| compound | case | theory | remark | E_seg of Ge from mid-film, negative = favorable [eV per Ge] |
|---|---|---|---|---|
| free-standing (001) slab of monoclinic (P21/c) ZrO2 with 6 cation layers | 2×1 lateral cell (54 Å²), no adsorbates, 1 substitutional Ge at Zr sites, dopants in the subsurface cation layer | LDA on r²SCAN+rVV10 geometries | the same calculation in r2SCAN+rVV10 missed its lab check; the doped film is only metastable with the dopants in the middle | -0.220 |